Calculated properties

PBE run on (11-20)-oriented AlScN2 surface (space group P3m1), 10.0 Å film finished: surface energy = 1.35 J/m²
PBEsol run on (10-10)-oriented beta-Nb2N surface, 18.2 Å film finished: surface energy = 3.02 J/m²
r²SCAN run on (10-10)-oriented NiZnTe2 surface (space group P-3m1), 3.7 Å film (remark: doubtful: it includes the strain energy of another functional's geometry) finished: surface energy = 0.28 J/m²
PBEsol run on (11-20)-oriented GeSiC2 surface (space group R3m), 6.3 Å film finished: surface energy = 2.02 J/m²
PBEsol run on (11-20)-oriented GaInSb2 surface (space group P3m1), 4.5 Å film finished: surface energy = 0.38 J/m²
PBEsol run on B2 WMo (space group Pm-3m), (110) surface, 17.8 Å film finished: surface energy = 3.35 J/m²
PBE run on (0001)-oriented dhcp Au surface, 7.2 Å film finished: surface energy = 0.93 J/m²; vs expt.: Au (Fm-3m): mean surface energy 1.35 J/m² (solid-vapor interface)
PET-OMAD-S (machine-learned potential) run on Ru3Cu (space group P-6m2), (11-20) surface, 6.8 Å film finished: surface energy = 3.07 J/m²
PBEsol run on (001)-oriented Sn4Ge3 surface (space group C2/m), 6.2 Å film (remark: doubtful: it includes the strain energy of another functional's geometry) finished: surface energy = 0.41 J/m²
PBE run on (100)-oriented InZn2LaAs surface (space group P4/nmm), 7.1 Å film finished: surface energy = 0.59 J/m²
LDA run on (11-20)-oriented AlBAsSb surface (space group R3m), 3.9 Å film (remark: doubtful: it includes the strain energy of another functional's geometry) finished: surface energy = 0.33 J/m²
SevenNet-0 (machine-learned potential) run on (010)-oriented Ag4GeCS6 surface (space group Cm), 11.8 Å film finished: surface energy = 0.04 J/m²
revPBE run on (100)-oriented marcasite-type RuSb2 surface, 12.0 Å film (remark: doubtful: it includes the strain energy of another functional's geometry) finished: surface energy = 1.48 J/m²
PBE run on γ-MoC (space group P-6m2), (11-20) surface, 8.8 Å film finished: surface energy = 3.30 J/m²
SevenNet-l3i5 (machine-learned potential) run on (11-20)-oriented AuPd surface (space group R-3m), 10.1 Å film finished: surface energy = 1.31 J/m²
PET-MAD-S 1.6 (machine-learned potential) run on (001)-oriented marcasite FeTe2 surface (space group Pnnm), 7.8 Å film finished: surface energy = 1.05 J/m²